Simulation summary

We ran r2SCAN on KCoIrS<sub>3</sub> (P2<sub>1</sub>/m, #11) and found that its average volume per atom is 20.3 Å³ per atom. When CaRhPdP<sub>2</sub> (I-4m2, #119) is calculated with r2SCAN, the average volume per atom is 16.0 Å³ per atom.